Q: What does r2SCAN+rVV10 give for TlNdSe2 [R-3m]?
A: The phonon cut-off frequency ν_max is 195 cm-1, the highest zone-centre LO frequency is 195 cm-1, the average phonon frequency is 99 cm-1, the Debye characteristic temperature from the first moment of the phonon spectrum is 190 K, the largest gap in the phonon spectrum is 0 cm-1 and the zero-point energy is 18.4 meV per atom.

Task: estimate the r2SCAN+rVV10 result for tetradymite-type Sb2Te2Se [R-3m] (remark: may be too low, without LO-TO splitting).
Answer: phonon cut-off frequency ν_max 186 cm-1